{"compound": "interstitial C at an asymmetric Σ33 GB in bcc Mo, 33.6° (-2 -13 5)/(-3 -3 2)", "system": "site at rank 32 of 76 in descending stability according to a machine-learned interatomic potential, solute atoms per area 0.72 nm⁻²", "method": "PBEsol", "remark": "not checked against measurements", "segregation energy from its most stable site in bulk Mo (negative if bound) [eV]": -1.18}